Computed values

We ran r2SCAN on an O atom (bonded to 1 In, 1 Ga and 2 Zn; 3.22 Å from the defect) at an O vacancy (charge 0; the missing O was bonded to 2 In and 2 Ga; nearest metals In at 1.6 Å, Ga at 2.0 Å, Ga at 2.4 Å, In at 2.6 Å and Zn at 2.9 Å) in InGaZnO₄ in the amorphous phase (remark: not checked against measurements; a learned potential made the glass; with the core hole its sign may differ) and found that its initial-state O 1s core-level shift (CLS) from the mean O binding energy in the defect-free film is 0.27 eV and its change in the atom's initial-state O 1s binding energy on introducing the defect is 0.07 eV.